Computed values

Q: What does HSE06 give for SnGeSi [P3m1, no. 156] (biaxial ε_∥ = +1%, (0001) plane)?
A: The cell volume per atom is 26.1 Å³/atom.